Q: What does DFT (r2SCAN) give for ordered LaPdSb0.5As0.5 in P-6m2, No. 187?
A: The real dielectric function ε_1(633 nm) is 4.7 and the imaginary permittivity ε″ at 633 nm is 19.

Task: estimate the DFT (r2SCAN) result for Sc2Pd3Ga2 in C2/m, No. 12.
Answer: real dielectric function ε_1(633 nm) -4.6 and imaginary permittivity ε″ at 633 nm 14